DFT results

| Crystal | Space group | Case | Method | Theoretical band gap Eg [eV] | expt. |
|---|---|---|---|---|---|
| Ga2MgTe2Se2 | C2, #5 | - | HSE06 | 2.3 | - |
| NiBa2Ge | R3m, #160 | in the unit cell of Ba2PdGe | HSE12 | 0.0 | - |
| In3AlN2As2 | C2 | - | HSEsol+SOC | 0.6 | - |
| TaNa3SSe3 | R3m, #160 | - | sX-LDA | 3.2 | - |
| cubic distrontium silicide | Fm-3m, #225 | +0.8% isotropic strain within the (001) plane | HSEsol | 0.7 | - |
| Mg2SrH6 | P-31m, #162 | -2.25% isotropic strain within the (11-20) plane | HSE06 | 4.0 | - |
| MgCd3SSe3 | R3m | +2% biaxial strain in the (0001) plane, other dimensions held | HSE06 | 1.8 | - |
| Sn2SeS | Pmc21 | - | HSE06 | 0.9 | - |
| CsCl-type GaIr | - | - | LDA | 0.0 | - |
| SrSb2Sc2O7 | R32, #155 | - | HSE06 | 4.5 | - |
| zinc-blende GaN | F-43m | +1% biaxial strain in the (110) plane | RS-DDH | 2.9 | unstrained GaN (zincblende, F-43m): band gap 3.23 eV (direct, modulated photoreflectance) |
| CuRu2Sc3 | P4/mmm, #123 | in the unit cell of Ti3Ru2Cu | HSE12 | 0.0 | - |